| Formula | Space group | Case | Functional | Remark | Result | expt. |
|---|---|---|---|---|---|---|
| triclinic BaSrAl₄O₈ | P1 | - | PBEsol | - | mass per unit volume 3.827 g/cm³; mean nearest-neighbour (NN) spacing 1.874 angstrom; unit cell dimension a 5.135 angstrom; b lattice parameter 5.164 angstrom; c-axis lattice parameter 8.648 angstrom; mean Sr–neighbor distance (5 nearest neighbors) 2.602 angstrom | - |
| orthorhombic Ir₅Al | Cmmm | Fe_Ir (site 1 of 3), 1/30 substitution | r2SCAN | - | unit cell dimension a 3.847 angstrom; b lattice parameter 11.54 angstrom; c-axis lattice parameter 3.811 angstrom; ⟨d⟩ from the doped site to its 12 NNs 2.716 angstrom; atomic volume change ΔΩ/Ω_0 -0.257 % | - |
| monoclinic V₅S₈ | C2/m | Co_V (site 1 of 3), 1/10 substitution | PBEsol | - | substitution energy E_sub 1.4 eV | - |
| orthorhombic Hf₂Cu₃Ga | Fmmm | Va_Hf⁰ (next to 8 Cu, 4 Ga and 2 Hf), calculated in a cell of 36 atoms | r2SCAN | - | average outward movement of the atoms coordinating the defect site -0.042 angstrom; largest host-atom relaxation distance 0.163 angstrom | - |
| VRhNiZn | P4mm | (110) surface, 5.7 Å film | r2SCAN | - | DOS near E_F (about ±0.2 eV) 0.822 states/eV per atom | - |
| monoclinic Al₃PAs₂ | C2 | - | optPBE-vdW | doubtful: it includes the strain energy of another functional's geometry | ΔH_f -0.6 eV per atom | - |
| tetragonal ZrIr₂In | I4/mmm | (100) surface plane, 8.6 Å thick | vdW-DF-C09 | - | WF 4.0 eV | - |
| orthorhombic Cd₄ZnSTe₄ | Imm2 | - | r2SCAN | - | CBM effective mass 0.11 m_0 | - |
| Al2GaPAs2 | Imm2 | (010) surface, 5.9 Å film | HSE06@PBE | - | calculated minimum direct energy gap 1.369 eV | - |
| trigonal CdZn₂S₂Te | P3m1 | (11-20) surface plane, 8.1 Å thick | HSE06 | - | mean nearest-neighbour (NN) spacing 2.387 angstrom; film thickness measured between the outermost atomic centers 6.989 angstrom; shortest interatomic contact 2.275 angstrom | - |
| tetragonal ScAuIn₅ | P4/mmm | Va_In⁰ (12-fold site), 28-atom supercell, elemental reference states | mBEEF | doubtful: it includes the strain energy of another functional's geometry | energy of formation 0.2 eV | - |
| β-UCdO₄ | - | (010) surface plane, 7.1 Å thick | HSE06 | - | mean nearest-neighbour (NN) spacing 2.069 angstrom; film thickness measured between the outermost atomic centers 6.187 angstrom; shortest interatomic contact 1.966 angstrom | - |
| monoclinic Hf₂ZrSe₆ | C2/m | - | r2SCAN+D3(BJ) | - | orientationally averaged effective hole mass (harmonic average) 0.549 m_0 | - |
| tetragonal BeCdO₂ | I-42d | (110) surface plane, 4.9 Å thick | TASK | - | calculated E_gap 3.2 eV | - |
| Li4GeO4 | Cmcm | - | mBEEF | - | ΔH_f -2.3 eV per atom | - |
| tetragonal Pt₉AlSn₂ | P4/mmm | Al_Sn⁰, 24-atom supercell, elemental reference states | PET-MAD-S 1.6 (machine-learned potential) | - | energy of formation -1.2 eV | - |
| monoclinic Li₅ReO₆ | C2/m | Cd_Li (site 1 of 3), 1/20 substitution | r2SCAN+rVV10 | - | net magnetic moment of the simulation cell (spin only) 1 μ_B; largest atomic spin magnetic moment 0.247 μ_B | - |
| anatase TiO₂ | I4₁/amd | - | HSE06 | - | calculated widest DOS gap near the Fermi level E_F 3.713 eV; calculated HOMO-LUMO gap 3.713 eV | band gap = 3.25 eV (anatase) |
| orthorhombic Ag₄Sc₄CdIn₃Al₄ | Immm | - | PET-MAD-S 1.6 (machine-learned potential) | - | ΔH_f -0.3 eV per atom | - |
| trigonal InSiTe₃ | P-31m | Rh_Te, 1/18 substitution | HSE06+SOC | - | calculated widest DOS gap near the Fermi level E_F 0.539 eV; calculated HOMO-LUMO gap 0.539 eV; net magnetic moment of the simulation cell (spin only) 0.979 μ_B; largest atomic spin magnetic moment 0.628 μ_B; largest magnitude of the atomic orbital moment μ_L 0.004 μ_B | - |
| monoclinic Sb₈Se₃ | C2/m | - | LDA | - | DOS near E_F (about ±0.4 eV) 0.167 states/eV per atom | - |
| Y6Bi2Sb3Te | C2/m | - | HSE06 | - | DOS near E_F (about ±0.4 eV) 0.184 states/eV per atom | - |
| rhombohedral Cd₅ZnTe₆ | R3 | Cl_Te (site 3 of 4), 1/12 substitution | r2SCAN | doubtful | calculated widest DOS gap near the Fermi level E_F 1.040 eV | - |
| TiPt2Ga | P63/mmc | (10-10) surface, 7.3 Å film | PBEsol | - | DOS near E_F (about ±0.2 eV) 0.621 states/eV per atom | - |
| monoclinic Co₄As₃PS₄ | Cm | - | r2SCAN | - | mass per unit volume 5.972 g/cm³; mean nearest-neighbour (NN) spacing 2.251 angstrom; unit cell dimension a 9.092 angstrom; b lattice parameter 6.884 angstrom; c-axis lattice parameter 7.122 angstrom; ∠(a, c) of the conventional cell 129.4 deg | - |
| tetragonal La₂RuPt₃As₄ | P-4m2 | Va_Pt⁰ (5-fold site), 30-atom supercell, elemental reference states | vdW-DF-cx | doubtful: it includes the strain energy of another functional's geometry | energy of formation 1.1 eV | - |
| rhombohedral Co₄ZnGa₃ | R-3m | (11-20) surface plane, 4.0 Å thick | HSE06 | doubtful: the cells may be in different spin or electronic states, so their differences needn't come from the stated change | WF 4.4 eV | - |
| Cu3VSe3S | R3m | - | PBEsol | - | atomic volume 20 Å3/atom | - |
| orthorhombic MgNiSi | Pnma | Cu_Ni, 1/8 substitution | r2SCAN | - | DOS near E_F (about ±0.4 eV) 0.353 states/eV per atom | - |
| B2 ScZn | - | - | PBEsol | - | DOS near E_F (about ±0.4 eV) 0.866 states/eV per atom | - |
| La2Pt3AgGe4 | P-4m2 | neutral Ge vacancy (site 2 of 3), 30-atom cell | r2SCAN | - | DOS near E_F (about ±0.4 eV) 0.461 states/eV per atom | - |
| tetragonal Fe₂Ir₃Zn | P4/mmm | - | PBEsol | without LO-TO splitting | top zone-centre optical mode 291 cm^-1 | - |